DFT results

With PBEsol on HSE06 geometries, we obtain for substitutional Sc in silicon (charge 0, spin 1/2, about Cs symmetry, nucleus: Si with 3 Si at 2.32 Å and 1 Sc at 2.67 Å, with the most spin) (remark: sensitive to the k-mesh; rough, as it's sensitive to the k-mesh; the isotropic part lacks core polarization) a ²⁹Si isotropic hyperfine coupling constant of -33.7 MHz and an anisotropic ²⁹Si hyperfine constant b (A∥ = a + 2b) of -25.3 MHz.
Calculations on interstitial C next to interstitial H in 4H-SiC [P63mc] (4H polytype, charge 0, spin 1/2, about Cs symmetry, nucleus: Si with 4 C at 1.78 to 1.90 Å, 1.78 Å from the atom with the most spin) with hybrid DFT (HSE06) (remark: the isotropic part lacks core polarization) yield a ²⁹Si isotropic hyperfine coupling constant of 30.4 MHz and an anisotropic ²⁹Si hyperfine constant b (A∥ = a + 2b) of -1.59 MHz.
Calculations on a substitutional Hf impurity at the Si site in β-silicon nitride (charge -1, spin 1/2, about Cs symmetry, nucleus: Si with 4 N at 1.67 to 1.77 Å, 2.95 Å from the atom with the most spin) with r2SCAN on HSE06 geometries (remark: the isotropic part lacks core polarization) yield a ²⁹Si isotropic hyperfine coupling constant of -17.9 MHz and an anisotropic ²⁹Si hyperfine constant b (A∥ = a + 2b) of -0.77 MHz.